compound, case, theory, remark, ΔG_rxn at 25 °C [kJ/mol]
the aqueous reaction H2O2 + GeF2(OH)(GeH3) → H2O + GeF2(OH)(OGeH3), "undissociated molecules at 1 mol/L in pure water, no explicit solvent", LC-ωPBE-D3(BJ)/SMD//B3LYP-D4, checked against only a few measurements, -341.2
aqueous-phase reaction between SiF3(SiH2SiH3) and H2O forming SiF3(OH) and Si2H6, "1 M undissociated species in pure water, implicit solvent only", LC-ωPBE-D3(BJ)/SMD//B3LYP-D4, checked against only a few measurements, -103.7